First-principles data

formula; space group; system; method; remark; result; experimental value
TiCu2Ga; F-43m; -; DFT-PBEsol; -; formation energy -0.22 eV/atom; -
K4SeS5; Cm; -; DFT-PBEsol; -; volume 26.4 Å³/atom; -
chalcopyrite AuInTe2; -; -; rev-vdW-DF2; -; formation energy -0.22 eV/atom; -
PbS2 (lead disulfide); Pbcn; -; rev-vdW-DF2; -; computed band gap 0.36 eV; -
W2RuPt; Pmmm; -; DFT-r2SCAN; -; "electron-phonon coupling constant λ 0.593; electrons' mean free path at 300 K 8.733 nm"; -
B2NP; I-42d; -3.6% biaxial strain in (001), no Poisson relaxation; DFT-PBEsol; -; "energy relative to the unstrained cell 45.53 meV/atom; mean in-plane stress, positive in tension -25.51 GPa"; -
Sn2SSeTe2; P3m1; -1% (0001) biaxial strain; DFT (LDA); -; density of states within about 0.2 eV of the Fermi level 0.313 states/eV per atom; -
YVO4; I41/amd; -4.5% biaxial strain in the (001) plane, other dimensions held; DFT-PBEsol; -; "lowest optical phonon at the zone centre (negative if imaginary) -110.0 cm⁻¹; mean electronic relative permittivity 4.492; long-wavelength refractive index (mean over directions) 2.119; birefringence (extraordinary less ordinary index) 0.201"; "unstrained YVO4 (I41/amd): size of the birefringence = 0.2268 (single crystal, at 589 nm, positive uniaxial); unstrained YVO4 (tetragonal, I41/amd): refractive index = 2.1 (single crystal, average index)"
In4AlAsP4; R3m; -; DFT-r2SCAN; -; volume 25.2 Å³/atom; -
YZrCu2In2; P-6m2; -; SOGGA11; -; density of states within about 0.2 eV of the Fermi level 0.820 states/eV per atom; -
Ti4GaC2As; P-6m2; -; optB88-vdW; -; formation energy -0.89 eV/atom; -
Mg2BN2I; C2/c; -; PBEsol+SOC; -; bulk modulus 69 GPa; -
Cd4S2SeTe; Cm; -; optB88-vdW; -; formation energy -0.61 eV/atom; -
W4Cu; I4/m; -; EAM (force field); -; lowest optical phonon at the zone centre (negative if imaginary) 126.6 cm⁻¹; -
ZrTi2Co6Ge3; Immm; -; DFT-r2SCAN; -; computed band gap 0.00 eV; -
CdPbSe2; P4/mmm; -; DFT (LDA); -; "density of states within about 0.2 eV of the Fermi level 0.188 states/eV per atom; mean Fermi velocity 6.112 10⁵ m/s"; -
Rb2KZrOF5; I4mm; -; DFT-HSE06; -; computed smallest direct gap 6.264 eV; -
Tl3TaSe4; I-43m; -; DFT-r2SCAN; -; volume 31.7 Å³/atom; -
PdAgZn; I4mm; -; DFT-r2SCAN; -; "density 10.21 g/cm³; mean distance to the nearest neighbour 2.630 Å"; -
Cs2SeN2; R-3m; -; MACE-MPA-0 (machine-learned potential); doubtful: it relaxed to a cell whose proportions differ from the given one's by over 8%; "elastic constant C44 4.71 GPa; Poisson's ratio (Hill average) 0.353; longitudinal speed of sound in a polycrystal 2.396 km/s; transverse speed of sound in a polycrystal 1.141 km/s; elastic Debye temperature 118.2 K"; -
Ba3SiO5 (tribarium silicate); I4/mcm; -; DFT-HSE06; doubtful: it includes the strain energy of another functional's geometry; formation energy -2.97 eV/atom; -
Ba5SrO2S4; C2/m; -; DFT-r2SCAN; -; volume 27.8 Å³/atom; -
TlAsSe2; R3m; -; DFT-r2SCAN; -; hole mass (harmonic mean over directions) 0.683 m_e; -
Zr2InN MAX phase; -; -; DFT-HSE06; -; volume 17.3 Å³/atom; -
AuAlSeS; P-1; -; DFT-r2SCAN; -; "mean electronic relative permittivity 8.164; long-wavelength refractive index (mean over directions) 2.857"; -
Hf3N; P6322; -; HSEsol; -; "elastic constant C33 335.2 GPa; elastic constant C44 91.58 GPa; Poisson's ratio (Hill average) 0.271; longitudinal speed of sound in a polycrystal 4.706 km/s; transverse speed of sound in a polycrystal 2.637 km/s; elastic Debye temperature 339.3 K"; -
monoclinic sodium azide; -; -; DFT-r2SCAN; -; static dielectric constant 4.6; NaN3 (R-3m): static permittivity = 6.4
PtPdCuSn; I-4m2; -; DFT-r2SCAN; -; "density of states within about 0.2 eV of the Fermi level 0.336 states/eV per atom; mean Fermi velocity 8.038 10⁵ m/s; Drude plasma energy (mean over directions) 6.741 eV; Drude plasma energy (in the basal plane) 5.710 eV; Drude plasma energy (along c) 8.432 eV; resistivity times mean free path, ρλ (mean over directions) 10.83 10⁻¹⁶ Ω m²"; -
TiRhZn; P-3m1; -; PBEsol+SOC; doubtful: it includes the strain energy of another functional's geometry; formation energy -0.58 eV/atom; -
Cs2La2ZnCdTe6; Amm2; -; DFT-PBEsol; without LO-TO splitting; highest zone-center phonon 181 cm-1; -
HfTi2InC; P4/mmm; -; DFT-r2SCAN; -; lowest optical phonon at the zone centre (negative if imaginary) 122.3 cm⁻¹; -
Pd3Pt5; Amm2; -; PET-OMAD-S (machine-learned potential); -; "shear modulus (Hill average) 48.47 GPa; Young's modulus (Hill average) 136.3 GPa; highest zone-centre vibration of the computed cell 221.6 cm⁻¹; Poisson's ratio (Hill average) 0.406; longitudinal speed of sound in a polycrystal 4.123 km/s; transverse speed of sound in a polycrystal 1.637 km/s"; -